Relaxed structures from a DFT study of an adlayer of ZrCp on Al-terminated D023-ZrAl3(110)

They can include metastable forms and reference structures, such as a clean host or a free molecule. Learned potentials proposed many of the starting structures, and made any amorphous part.

A slab (Al110C10H10Zr32), relaxed in rev-vdW-DF2 with the first 80 atoms held:
162
Lattice="16.5987 0 0 -7.5872 14.7631 0 0 0 27.5" pbc="T T F"
Al 8.299 0 6
Al 15.389 0.738 6
Al 5.881 1.476 6
Al 12.971 2.215 6
Al 3.462 2.953 6
Al 10.552 3.691 6
Al 1.044 4.429 6
Al 8.134 5.167 6
Al -1.375 5.905 6
Al 5.715 6.643 6
Al -3.794 7.382 6
Al 3.296 8.12 6
Al 10.386 8.858 6
Al 0.878 9.596 6
Al 7.968 10.334 6
Al -1.541 11.072 6
Al 5.549 11.81 6
Al -3.959 12.549 6
Al 3.131 13.287 6
Al -6.378 14.025 6
Al 3.546 0.37 7.417
Zr 10.692 1.2 7.417
Zr 1.07 1.753 7.417
Al 8.216 2.583 7.417
Al -1.292 3.323 7.417
Zr 5.854 4.153 7.417
Zr 12.831 4.705 7.417
Al 3.379 5.535 7.417
Al 10.47 6.275 7.417
Zr 1.017 7.105 7.417
Zr 7.994 7.658 7.417
Al -1.458 8.488 7.417
Al 5.633 9.228 7.417
Zr -3.82 10.058 7.417
Zr 3.157 10.611 7.417
Al 10.303 11.441 7.417
Al 0.796 12.181 7.417
Zr 7.942 13.011 7.417
Zr -1.68 13.563 7.417
Al 5.466 14.393 7.417
Al 8.299 0 8.834
Al 15.389 0.738 8.834
Al 5.881 1.476 8.834
Al 12.971 2.215 8.834
Al 3.462 2.953 8.834
Al 10.552 3.691 8.834
Al 1.044 4.429 8.834
Al 8.134 5.167 8.834
Al -1.375 5.905 8.834
Al 5.715 6.643 8.834
Al -3.794 7.382 8.834
Al 3.296 8.12 8.834
Al 10.386 8.858 8.834
Al 0.878 9.596 8.834
Al 7.968 10.334 8.834
Al -1.541 11.072 8.834
Al 5.549 11.81 8.834
Al -3.959 12.549 8.834
Al 3.131 13.287 8.834
Al -6.378 14.025 8.834
Zr 3.488 0.276 10.25
Al 10.634 1.106 10.25
Al 1.127 1.846 10.25
Zr 8.273 2.676 10.25
Zr -1.349 3.229 10.25
Al 5.797 4.059 10.25
Al 12.889 4.799 10.25
Zr 3.436 5.629 10.25
Zr 10.413 6.182 10.25
Al 0.96 7.012 10.25
Al 8.051 7.752 10.25
Zr -1.401 8.582 10.25
Zr 5.576 9.134 10.25
Al -3.877 9.964 10.25
Al 3.214 10.704 10.25
Zr 10.36 11.534 10.25
Zr 0.738 12.087 10.25
Al 7.885 12.917 10.25
Al -1.623 13.657 10.25
Zr 5.523 14.487 10.25
Al 8.299 0 11.563
Al 5.898 1.48 11.637
Al 3.462 2.966 11.64
Al 1.048 4.424 11.576
Al -1.375 5.901 11.585
Al -3.794 7.382 11.583
Al 10.387 8.862 11.584
Al 7.964 10.339 11.576
Al 5.55 11.797 11.64
Al 3.114 13.284 11.639
Al 15.387 0.747 11.719
Al 12.984 2.207 11.726
Al 10.539 3.69 11.718
Al 8.152 5.159 11.724
Al 5.7 6.653 11.722
Al 3.311 8.11 11.722
Al 0.859 9.605 11.724
Al -1.528 11.073 11.718
Al -3.973 12.556 11.726
Al -6.375 14.016 11.72
Al 3.547 0.374 13.02
Al 5.465 14.388 13.019
Zr 10.691 1.179 13.075
Zr 1.071 1.745 13.09
Zr 5.856 4.157 13.052
Zr 12.83 4.699 13.065
Zr 1.007 7.088 13.05
Zr 8.005 7.675 13.05
Zr -3.818 10.065 13.065
Zr 3.155 10.607 13.052
Zr 7.941 13.018 13.09
Zr -1.679 13.584 13.075
Al 8.255 2.653 13.425
Al -1.359 3.214 13.411
Al 3.412 5.58 13.412
Al 10.43 6.215 13.389
Al -1.418 8.549 13.39
Al 5.599 9.184 13.412
Al 10.37 11.55 13.411
Al 0.757 12.111 13.425
Al 8.299 0.001 14.2
Al 1.022 4.428 14.22
Al -1.381 5.897 14.237
Al -3.794 7.382 14.23
Al 10.393 8.867 14.237
Al 7.989 10.336 14.221
Al 5.882 1.473 14.352
Al 3.445 2.947 14.36
Al 5.565 11.817 14.359
Al 3.129 13.291 14.356
Al 8.148 5.167 14.549
Al 5.694 6.656 14.547
Al 3.317 8.108 14.547
Al 0.863 9.597 14.549
Al 10.549 3.731 14.556
Al -1.538 11.033 14.556
Al 15.369 0.715 14.659
Al 12.941 2.209 14.667
Al -3.93 12.555 14.666
Al -6.358 14.05 14.663
Zr 3.591 0.423 15.803
Zr 5.424 14.337 15.802
C 4.655 1.258 17.906
C 3.288 1.662 17.924
H 5.516 1.919 17.855
H 2.925 2.686 17.907
H 5.405 11.918 17.858
C 5.39 13.004 17.898
H 3.195 13.481 17.878
C 4.224 13.828 17.905
C 12.237 0.42 18.02
C 2.486 0.487 18.025
H 7.564 13.532 18.02
C 6.525 13.854 18.008
H -1.997 13.988 17.983
C -2.894 14.604 17.996
C 13.656 0.433 18.088
H 1.401 0.457 18.092
H 11.59 1.293 18.06
C -4.228 14.125 18.072
H 14.284 1.316 18.182
H -4.53 13.085 18.164

A slab (Al110C20H20Zr34), relaxed in rev-vdW-DF2 with the first 80 atoms held:
184
Lattice="16.5987 0 0 -7.5872 14.7631 0 0 0 27.5" pbc="T T F"
Al 8.299 0 6
Al 15.389 0.738 6
Al 5.881 1.476 6
Al 12.971 2.215 6
Al 3.462 2.953 6
Al 10.552 3.691 6
Al 1.044 4.429 6
Al 8.134 5.167 6
Al -1.375 5.905 6
Al 5.715 6.643 6
Al -3.794 7.382 6
Al 3.296 8.12 6
Al 10.386 8.858 6
Al 0.878 9.596 6
Al 7.968 10.334 6
Al -1.541 11.072 6
Al 5.549 11.81 6
Al -3.959 12.549 6
Al 3.131 13.287 6
Al -6.378 14.025 6
Al 3.546 0.37 7.417
Zr 10.692 1.2 7.417
Zr 1.07 1.753 7.417
Al 8.216 2.583 7.417
Al -1.292 3.323 7.417
Zr 5.854 4.153 7.417
Zr 12.831 4.705 7.417
Al 3.379 5.535 7.417
Al 10.47 6.275 7.417
Zr 1.017 7.105 7.417
Zr 7.994 7.658 7.417
Al -1.458 8.488 7.417
Al 5.633 9.228 7.417
Zr -3.82 10.058 7.417
Zr 3.157 10.611 7.417
Al 10.303 11.441 7.417
Al 0.796 12.181 7.417
Zr 7.942 13.011 7.417
Zr -1.68 13.563 7.417
Al 5.466 14.393 7.417
Al 8.299 0 8.834
Al 15.389 0.738 8.834
Al 5.881 1.476 8.834
Al 12.971 2.215 8.834
Al 3.462 2.953 8.834
Al 10.552 3.691 8.834
Al 1.044 4.429 8.834
Al 8.134 5.167 8.834
Al -1.375 5.905 8.834
Al 5.715 6.643 8.834
Al -3.794 7.382 8.834
Al 3.296 8.12 8.834
Al 10.386 8.858 8.834
Al 0.878 9.596 8.834
Al 7.968 10.334 8.834
Al -1.541 11.072 8.834
Al 5.549 11.81 8.834
Al -3.959 12.549 8.834
Al 3.131 13.287 8.834
Al -6.378 14.025 8.834
Zr 3.488 0.276 10.25
Al 10.634 1.106 10.25
Al 1.127 1.846 10.25
Zr 8.273 2.676 10.25
Zr -1.349 3.229 10.25
Al 5.797 4.059 10.25
Al 12.889 4.799 10.25
Zr 3.436 5.629 10.25
Zr 10.413 6.182 10.25
Al 0.96 7.012 10.25
Al 8.051 7.752 10.25
Zr -1.401 8.582 10.25
Zr 5.576 9.134 10.25
Al -3.877 9.964 10.25
Al 3.214 10.704 10.25
Zr 10.36 11.534 10.25
Zr 0.738 12.087 10.25
Al 7.885 12.917 10.25
Al -1.623 13.657 10.25
Zr 5.523 14.487 10.25
Al 5.871 1.473 11.575
Al 3.461 2.931 11.635
Al 1.022 4.421 11.647
Al -1.371 5.885 11.633
Al 12.79 7.379 11.636
Al 10.394 8.842 11.635
Al 7.947 10.327 11.641
Al 5.552 11.786 11.643
Al 3.112 13.274 11.638
Al 0.714 14.753 11.575
Al 15.38 0.739 11.729
Al 12.983 2.211 11.724
Al 10.537 3.693 11.723
Al 8.144 5.156 11.722
Al 5.707 6.653 11.721
Al 3.303 8.111 11.73
Al 0.869 9.597 11.726
Al -1.532 11.067 11.726
Al -3.966 12.55 11.722
Al -6.371 14.018 11.728
Al 3.367 5.527 13.022
Al -1.453 8.491 13.026
Al 10.306 11.444 13.024
Al 5.464 14.377 13.018
Zr 10.69 1.176 13.082
Zr 1.052 1.722 13.077
Zr 5.836 4.14 13.078
Zr 12.827 4.687 13.057
Zr 1.007 7.081 13.106
Zr 7.98 7.647 13.058
Zr -3.826 10.04 13.104
Zr 3.134 10.578 13.079
Zr 7.928 12.988 13.109
Zr -1.691 13.547 13.073
Al 3.503 0.311 13.37
Al 8.273 2.675 13.439
Al -1.316 3.28 13.392
Al 10.461 6.262 13.371
Al 5.604 9.185 13.389
Al 0.756 12.112 13.376
Al 8.281 0 14.22
Al 5.889 1.462 14.219
Al 3.471 2.947 14.349
Al -1.391 5.92 14.343
Al 1.059 4.404 14.373
Al 12.81 7.364 14.354
Al 10.37 8.87 14.351
Al 7.981 10.32 14.362
Al 5.521 11.812 14.364
Al 3.119 13.288 14.354
Al 12.952 2.216 14.645
Al 10.557 3.743 14.553
Al 8.178 5.195 14.553
Al 5.721 6.626 14.636
Al 15.394 0.759 14.671
Al 3.311 8.132 14.675
Al 0.875 9.603 14.659
Al -1.537 11.104 14.684
Al -3.944 12.566 14.658
Al -6.369 14.049 14.666
Zr 3.378 5.469 15.802
Zr -1.502 8.444 15.803
Zr 10.278 11.404 15.8
Zr 5.417 14.36 15.796
H 0.124 6.443 17.638
H 3.497 2.89 17.676
H 5.742 4.389 17.666
H 10.679 0.525 17.786
C 3.546 3.97 17.791
C 4.729 4.756 17.814
H -2.547 6.168 17.808
C -0.586 7.248 17.808
H 10.612 8.99 17.812
H 3.626 12.646 17.821
C 11.665 0.075 17.886
C -1.995 7.102 17.888
C 10.456 10.064 17.873
H 8.217 10.234 17.908
C 9.189 10.721 17.926
C 4.358 13.447 17.891
C 12.893 0.779 17.999
C 2.435 4.841 18.003
C 4.36 6.107 18.043
C -0.271 8.628 17.952
H 0.726 9.062 17.976
H -4.056 10.897 17.956
C -5.13 11.064 17.971
C 5.767 13.283 18.005
H 13.009 1.858 18.054
H 1.397 4.531 18.089
H 5.041 6.951 18.121
C -2.559 8.39 18.077
C -1.498 9.341 18.119
C 9.43 12.117 18.057
C -5.767 12.328 18.09
H 6.291 12.331 18.052
H 8.672 12.894 18.115
C 6.358 14.58 18.072
H 14.999 0.044 18.207
C 2.944 6.165 18.156
H -3.619 8.605 18.181
H -5.266 13.288 18.182
H -1.594 10.409 18.298
H 2.361 7.06 18.356

A slab (Al110C20H20Zr34), relaxed in rev-vdW-DF2 with the first 80 atoms held:
184
Lattice="16.5987 0 0 -7.5872 14.7631 0 0 0 27.5" pbc="T T F"
Al 8.299 0 6
Al 15.389 0.738 6
Al 5.881 1.476 6
Al 12.971 2.215 6
Al 3.462 2.953 6
Al 10.552 3.691 6
Al 1.044 4.429 6
Al 8.134 5.167 6
Al -1.375 5.905 6
Al 5.715 6.643 6
Al -3.794 7.382 6
Al 3.296 8.12 6
Al 10.386 8.858 6
Al 0.878 9.596 6
Al 7.968 10.334 6
Al -1.541 11.072 6
Al 5.549 11.81 6
Al -3.959 12.549 6
Al 3.131 13.287 6
Al -6.378 14.025 6
Al 3.546 0.37 7.417
Zr 10.692 1.2 7.417
Zr 1.07 1.753 7.417
Al 8.216 2.583 7.417
Al -1.292 3.323 7.417
Zr 5.854 4.153 7.417
Zr 12.831 4.705 7.417
Al 3.379 5.535 7.417
Al 10.47 6.275 7.417
Zr 1.017 7.105 7.417
Zr 7.994 7.658 7.417
Al -1.458 8.488 7.417
Al 5.633 9.228 7.417
Zr -3.82 10.058 7.417
Zr 3.157 10.611 7.417
Al 10.303 11.441 7.417
Al 0.796 12.181 7.417
Zr 7.942 13.011 7.417
Zr -1.68 13.563 7.417
Al 5.466 14.393 7.417
Al 8.299 0 8.834
Al 15.389 0.738 8.834
Al 5.881 1.476 8.834
Al 12.971 2.215 8.834
Al 3.462 2.953 8.834
Al 10.552 3.691 8.834
Al 1.044 4.429 8.834
Al 8.134 5.167 8.834
Al -1.375 5.905 8.834
Al 5.715 6.643 8.834
Al -3.794 7.382 8.834
Al 3.296 8.12 8.834
Al 10.386 8.858 8.834
Al 0.878 9.596 8.834
Al 7.968 10.334 8.834
Al -1.541 11.072 8.834
Al 5.549 11.81 8.834
Al -3.959 12.549 8.834
Al 3.131 13.287 8.834
Al -6.378 14.025 8.834
Zr 3.488 0.276 10.25
Al 10.634 1.106 10.25
Al 1.127 1.846 10.25
Zr 8.273 2.676 10.25
Zr -1.349 3.229 10.25
Al 5.797 4.059 10.25
Al 12.889 4.799 10.25
Zr 3.436 5.629 10.25
Zr 10.413 6.182 10.25
Al 0.96 7.012 10.25
Al 8.051 7.752 10.25
Zr -1.401 8.582 10.25
Zr 5.576 9.134 10.25
Al -3.877 9.964 10.25
Al 3.214 10.704 10.25
Zr 10.36 11.534 10.25
Zr 0.738 12.087 10.25
Al 7.885 12.917 10.25
Al -1.623 13.657 10.25
Zr 5.523 14.487 10.25
Al 5.871 1.474 11.575
Al 3.46 2.93 11.638
Al 1.021 4.42 11.642
Al -1.372 5.883 11.642
Al 12.787 7.381 11.636
Al 10.391 8.843 11.636
Al 7.948 10.328 11.632
Al 5.551 11.787 11.647
Al 3.112 13.276 11.635
Al 0.713 14.754 11.575
Al 15.379 0.74 11.73
Al 12.982 2.212 11.722
Al 10.537 3.695 11.722
Al 8.142 5.155 11.723
Al 5.706 6.653 11.724
Al 3.301 8.112 11.729
Al 0.869 9.599 11.728
Al -1.537 11.068 11.721
Al -3.968 12.554 11.726
Al -6.373 14.018 11.726
Al 3.365 5.528 13.018
Al -1.459 8.491 13.022
Al 10.303 11.447 13.024
Al 5.464 14.38 13.021
Zr 10.689 1.178 13.08
Zr 1.05 1.716 13.079
Zr 5.833 4.141 13.082
Zr 12.828 4.689 13.059
Zr 1.002 7.083 13.108
Zr 7.979 7.646 13.057
Zr -3.833 10.045 13.104
Zr 3.138 10.58 13.077
Zr 7.924 12.989 13.105
Zr -1.689 13.547 13.073
Al 3.502 0.304 13.377
Al 8.272 2.677 13.44
Al -1.317 3.278 13.391
Al 10.463 6.262 13.371
Al 5.606 9.185 13.393
Al 0.764 12.117 13.368
Al 8.283 0.002 14.219
Al 5.888 1.461 14.218
Al 7.989 10.327 14.34
Al 3.122 13.29 14.348
Al 3.468 2.941 14.353
Al 1.058 4.405 14.361
Al -1.393 5.91 14.366
Al -3.774 7.374 14.354
Al 10.367 8.853 14.354
Al 5.521 11.814 14.373
Al 12.953 2.214 14.637
Al 10.556 3.745 14.552
Al 8.178 5.196 14.554
Al 5.725 6.627 14.65
Al 15.391 0.755 14.676
Al 3.313 8.131 14.67
Al 0.897 9.616 14.662
Al -1.532 11.096 14.653
Al -3.933 12.567 14.685
Al -6.372 14.024 14.656
Zr 3.367 5.474 15.794
Zr -1.475 8.457 15.798
Zr 10.284 11.38 15.8
Zr 5.401 14.365 15.801
H 7.706 11.776 17.581
H 11.053 1.302 17.692
H 2.994 13.405 17.654
C 11.797 0.519 17.823
H 2.612 3.097 17.805
H 5.213 3.809 17.811
H -3.784 7.738 17.823
H 8.84 9.344 17.816
C 8.759 11.582 17.77
C 3.964 13.881 17.775
C 2.997 4.111 17.882
C 4.366 4.487 17.897
H -1.62 6.13 17.948
C -1.606 7.217 17.946
C -2.75 8.069 17.879
H -2.91 10.312 17.919
C 9.356 10.299 17.888
C 9.781 12.564 17.917
H -6.956 13.643 17.918
H 1.129 5.334 18.017
C 2.215 5.295 17.987
C 4.44 5.9 18.014
C -2.292 9.418 17.951
C 5.207 13.211 17.986
C 13.181 0.718 18.064
C 3.107 6.406 18.069
H 5.35 6.489 18.085
H 0.576 7.704 18.122
C -0.454 8.045 18.059
C -0.877 9.399 18.069
H -0.232 10.271 18.145
C 10.746 10.482 18.103
C -5.581 11.879 18.125
H 5.345 12.135 18.056
H 13.681 1.679 18.157
H 2.834 7.45 18.203
H 11.474 9.685 18.235
C 6.212 14.207 18.161
H -4.617 12.346 18.311
H 7.266 14.028 18.36

A slab (Al110C20H20Zr34), relaxed in rev-vdW-DF2 with the first 80 atoms held:
184
Lattice="16.5987 0 0 -7.5872 14.7631 0 0 0 27.5" pbc="T T F"
Al 8.299 0 6
Al 15.389 0.738 6
Al 5.881 1.476 6
Al 12.971 2.215 6
Al 3.462 2.953 6
Al 10.552 3.691 6
Al 1.044 4.429 6
Al 8.134 5.167 6
Al -1.375 5.905 6
Al 5.715 6.643 6
Al -3.794 7.382 6
Al 3.296 8.12 6
Al 10.386 8.858 6
Al 0.878 9.596 6
Al 7.968 10.334 6
Al -1.541 11.072 6
Al 5.549 11.81 6
Al -3.959 12.549 6
Al 3.131 13.287 6
Al -6.378 14.025 6
Al 3.546 0.37 7.417
Zr 10.692 1.2 7.417
Zr 1.07 1.753 7.417
Al 8.216 2.583 7.417
Al -1.292 3.323 7.417
Zr 5.854 4.153 7.417
Zr 12.831 4.705 7.417
Al 3.379 5.535 7.417
Al 10.47 6.275 7.417
Zr 1.017 7.105 7.417
Zr 7.994 7.658 7.417
Al -1.458 8.488 7.417
Al 5.633 9.228 7.417
Zr -3.82 10.058 7.417
Zr 3.157 10.611 7.417
Al 10.303 11.441 7.417
Al 0.796 12.181 7.417
Zr 7.942 13.011 7.417
Zr -1.68 13.563 7.417
Al 5.466 14.393 7.417
Al 8.299 0 8.834
Al 15.389 0.738 8.834
Al 5.881 1.476 8.834
Al 12.971 2.215 8.834
Al 3.462 2.953 8.834
Al 10.552 3.691 8.834
Al 1.044 4.429 8.834
Al 8.134 5.167 8.834
Al -1.375 5.905 8.834
Al 5.715 6.643 8.834
Al -3.794 7.382 8.834
Al 3.296 8.12 8.834
Al 10.386 8.858 8.834
Al 0.878 9.596 8.834
Al 7.968 10.334 8.834
Al -1.541 11.072 8.834
Al 5.549 11.81 8.834
Al -3.959 12.549 8.834
Al 3.131 13.287 8.834
Al -6.378 14.025 8.834
Zr 3.488 0.276 10.25
Al 10.634 1.106 10.25
Al 1.127 1.846 10.25
Zr 8.273 2.676 10.25
Zr -1.349 3.229 10.25
Al 5.797 4.059 10.25
Al 12.889 4.799 10.25
Zr 3.436 5.629 10.25
Zr 10.413 6.182 10.25
Al 0.96 7.012 10.25
Al 8.051 7.752 10.25
Zr -1.401 8.582 10.25
Zr 5.576 9.134 10.25
Al -3.877 9.964 10.25
Al 3.214 10.704 10.25
Zr 10.36 11.534 10.25
Zr 0.738 12.087 10.25
Al 7.885 12.917 10.25
Al -1.623 13.657 10.25
Zr 5.523 14.487 10.25
Al 5.861 1.469 11.636
Al 3.465 2.929 11.646
Al 1.025 4.417 11.636
Al -1.373 5.896 11.575
Al 12.794 7.378 11.574
Al 10.385 8.836 11.637
Al 7.946 10.324 11.645
Al 5.554 11.789 11.639
Al 3.114 13.284 11.638
Al 0.718 14.748 11.635
Al 15.381 0.739 11.726
Al 12.977 2.209 11.724
Al 10.545 3.694 11.725
Al 8.14 5.159 11.727
Al 5.705 6.644 11.73
Al 3.31 8.116 11.723
Al 0.864 9.599 11.722
Al -1.531 11.06 11.723
Al -3.967 12.557 11.723
Al -6.371 14.016 11.73
Al 8.219 2.587 13.023
Al 3.379 5.519 13.021
Al 10.293 11.43 13.02
Al 5.47 14.394 13.023
Zr 10.684 1.184 13.104
Zr 1.05 1.72 13.077
Zr 5.84 4.129 13.107
Zr 12.823 4.688 13.073
Zr 1.017 7.082 13.079
Zr 7.976 7.622 13.079
Zr -3.837 10.044 13.081
Zr 3.155 10.592 13.059
Zr 7.931 12.985 13.107
Zr -1.693 13.551 13.057
Al 3.518 0.326 13.393
Al -1.325 3.257 13.371
Al 10.428 6.211 13.374
Al -1.399 8.58 13.44
Al 5.61 9.182 13.392
Al 0.789 12.166 13.373
Al -1.39 5.905 14.216
Al -3.783 7.364 14.216
Al 1.036 4.431 14.348
Al 10.395 8.848 14.349
Al 8.284 0 14.351
Al 5.899 1.465 14.351
Al 3.435 2.952 14.372
Al 7.985 10.308 14.368
Al 5.535 11.82 14.357
Al 3.146 13.272 14.357
Al 3.281 8.116 14.641
Al 0.886 9.647 14.555
Al -1.493 11.099 14.553
Al -3.95 12.532 14.64
Al 15.4 0.75 14.655
Al 12.98 2.242 14.668
Al 10.578 3.707 14.677
Al 8.143 5.174 14.661
Al 5.721 6.66 14.676
Al -6.36 14.036 14.677
Zr 8.2 2.528 15.798
Zr 3.322 5.498 15.8
Zr 10.306 11.374 15.799
Zr 5.439 14.356 15.799
H 1.071 4.247 17.69
H 1.162 6.944 17.669
H -4.454 9.552 17.674
H 6.58 0.645 17.82
H 5.841 3.233 17.798
C 1.963 4.858 17.801
C 2.008 6.278 17.818
H 9.505 9.027 17.831
C -5.243 10.287 17.82
H 5.679 11.913 17.8
C 7.246 1.5 17.897
C 6.858 2.864 17.901
C 9.966 10.009 17.896
C -5.06 11.69 17.946
C 5.577 12.994 17.866
H 3.351 13.278 17.927
C 4.346 13.715 17.933
H 7.703 13.712 17.925
H 9.259 0.539 18.027
C 8.662 1.448 17.998
C 8.027 3.663 18.012
C 3.289 4.373 18.002
C 3.353 6.678 18.031
H -4.107 12.211 17.969
C 6.64 13.938 17.956
C 12.248 0.335 18.066
C 13.66 0.469 18.085
H 11.536 1.152 18.136
C 9.152 2.785 18.071
H 3.571 3.327 18.09
H 8.061 4.748 18.077
C 4.15 5.505 18.143
H 3.71 7.702 18.104
C 9.28 11.242 18.067
C 10.25 12.288 18.1
H 14.212 1.402 18.175
H 10.187 3.091 18.202
H 8.204 11.358 18.174
H 5.22 5.482 18.338
H -6.542 13.344 18.271

A slab (Al110C20H20Zr34), relaxed in rev-vdW-DF2 with the first 80 atoms held:
184
Lattice="16.5987 0 0 -7.5872 14.7631 0 0 0 27.5" pbc="T T F"
Al 8.299 0 6
Al 15.389 0.738 6
Al 5.881 1.476 6
Al 12.971 2.215 6
Al 3.462 2.953 6
Al 10.552 3.691 6
Al 1.044 4.429 6
Al 8.134 5.167 6
Al -1.375 5.905 6
Al 5.715 6.643 6
Al -3.794 7.382 6
Al 3.296 8.12 6
Al 10.386 8.858 6
Al 0.878 9.596 6
Al 7.968 10.334 6
Al -1.541 11.072 6
Al 5.549 11.81 6
Al -3.959 12.549 6
Al 3.131 13.287 6
Al -6.378 14.025 6
Al 3.546 0.37 7.417
Zr 10.692 1.2 7.417
Zr 1.07 1.753 7.417
Al 8.216 2.583 7.417
Al -1.292 3.323 7.417
Zr 5.854 4.153 7.417
Zr 12.831 4.705 7.417
Al 3.379 5.535 7.417
Al 10.47 6.275 7.417
Zr 1.017 7.105 7.417
Zr 7.994 7.658 7.417
Al -1.458 8.488 7.417
Al 5.633 9.228 7.417
Zr -3.82 10.058 7.417
Zr 3.157 10.611 7.417
Al 10.303 11.441 7.417
Al 0.796 12.181 7.417
Zr 7.942 13.011 7.417
Zr -1.68 13.563 7.417
Al 5.466 14.393 7.417
Al 8.299 0 8.834
Al 15.389 0.738 8.834
Al 5.881 1.476 8.834
Al 12.971 2.215 8.834
Al 3.462 2.953 8.834
Al 10.552 3.691 8.834
Al 1.044 4.429 8.834
Al 8.134 5.167 8.834
Al -1.375 5.905 8.834
Al 5.715 6.643 8.834
Al -3.794 7.382 8.834
Al 3.296 8.12 8.834
Al 10.386 8.858 8.834
Al 0.878 9.596 8.834
Al 7.968 10.334 8.834
Al -1.541 11.072 8.834
Al 5.549 11.81 8.834
Al -3.959 12.549 8.834
Al 3.131 13.287 8.834
Al -6.378 14.025 8.834
Zr 3.488 0.276 10.25
Al 10.634 1.106 10.25
Al 1.127 1.846 10.25
Zr 8.273 2.676 10.25
Zr -1.349 3.229 10.25
Al 5.797 4.059 10.25
Al 12.889 4.799 10.25
Zr 3.436 5.629 10.25
Zr 10.413 6.182 10.25
Al 0.96 7.012 10.25
Al 8.051 7.752 10.25
Zr -1.401 8.582 10.25
Zr 5.576 9.134 10.25
Al -3.877 9.964 10.25
Al 3.214 10.704 10.25
Zr 10.36 11.534 10.25
Zr 0.738 12.087 10.25
Al 7.885 12.917 10.25
Al -1.623 13.657 10.25
Zr 5.523 14.487 10.25
Al 5.86 1.469 11.639
Al 3.464 2.928 11.645
Al 1.025 4.417 11.637
Al -1.373 5.895 11.575
Al 12.796 7.379 11.575
Al 10.385 8.836 11.636
Al 7.946 10.325 11.646
Al 5.553 11.789 11.635
Al 3.115 13.285 11.636
Al 0.719 14.747 11.635
Al 15.38 0.739 11.726
Al 12.978 2.21 11.726
Al 10.545 3.693 11.723
Al 8.14 5.161 11.728
Al 5.705 6.644 11.73
Al 3.308 8.117 11.723
Al 0.862 9.599 11.723
Al -1.531 11.061 11.722
Al -3.968 12.558 11.722
Al -6.372 14.017 11.729
Al 8.218 2.587 13.023
Al 3.376 5.52 13.019
Al 10.291 11.433 13.021
Al 5.469 14.395 13.024
Zr 10.684 1.183 13.104
Zr 1.046 1.721 13.079
Zr 5.84 4.13 13.109
Zr 12.819 4.69 13.073
Zr 1.015 7.082 13.08
Zr 7.975 7.627 13.077
Zr -3.839 10.046 13.079
Zr 3.152 10.593 13.057
Zr 7.93 12.986 13.105
Zr -1.695 13.552 13.058
Al 3.514 0.327 13.391
Al -1.331 3.257 13.374
Al 10.425 6.215 13.372
Al -1.402 8.582 13.439
Al 5.607 9.186 13.392
Al 0.786 12.168 13.371
Al -1.394 5.907 14.218
Al -3.787 7.368 14.219
Al 8.281 0.011 14.35
Al 10.393 8.853 14.348
Al 5.533 11.827 14.348
Al 5.89 1.462 14.356
Al 3.431 2.956 14.368
Al 1.032 4.432 14.351
Al 7.981 10.31 14.372
Al 3.135 13.27 14.355
Al 3.278 8.121 14.64
Al 0.882 9.649 14.554
Al -1.496 11.101 14.553
Al -3.955 12.532 14.639
Al 15.387 0.747 14.655
Al 12.974 2.249 14.68
Al 10.565 3.707 14.664
Al 8.14 5.189 14.667
Al 5.719 6.665 14.673
Al -6.365 14.037 14.676
Zr 8.181 2.541 15.798
Zr 3.324 5.507 15.797
Zr 10.298 11.372 15.801
Zr 5.424 14.358 15.802
H 1.019 6.637 17.713
H 10.447 8.785 17.66
H -3.939 10.33 17.687
H 6.935 12.293 17.661
H 8.676 0.162 17.812
H 6.173 1.167 17.848
H 1.352 3.962 17.786
C 1.964 6.115 17.845
C 10.471 9.865 17.779
C -4.961 10.676 17.823
C 6.283 13.149 17.815
H 15.304 0.111 17.928
C 8.418 1.217 17.872
C 7.093 1.746 17.896
C 2.14 4.707 17.866
H 4.251 12.208 17.87
C 4.868 13.102 17.922
C 6.693 14.509 17.927
H 10.412 2.248 18.02
C 9.327 2.31 17.995
C 7.191 3.157 18.033
C 3.53 4.439 18.022
C 3.237 6.726 17.99
H 3.432 7.794 18.038
C 9.34 10.711 17.985
C 13.107 0.542 18.101
H 3.979 3.452 18.1
C 8.564 3.506 18.099
H 6.358 3.854 18.061
C 4.212 5.692 18.099
H 8.307 10.381 18.058
C -5.361 12.017 18.058
H -4.699 12.875 18.148
C 4.398 14.43 18.095
H 8.964 4.511 18.208
C 9.82 12.044 18.155
H 3.357 14.722 18.206
H 13.084 1.618 18.256
H 5.276 5.843 18.261
H 9.215 12.925 18.352
